First-principles data

- ThScAu2InSn (space group I-4): r2SCAN magnetic moment 0.0 μ_B/atom
- Ni4Bi2S (space group Cmcm): r2SCAN+rVV10 crystal density 9.15 g/cm3, decomposition energy (negative if stable) 117 meV/atom, E_coh per atom 4.03 eV per atom, total DOS at the Fermi energy 0.61 per eV per atom
- SnOS (space group Pm): r2SCAN+rVV10 atomic volume 18 Å³/atom
- Ba2PdTeO6 (space group I4/m): r2SCAN crystal density 6.91 g/cm3, decomposition energy (negative if stable) 42 meV/atom, E_coh per atom 4.66 eV per atom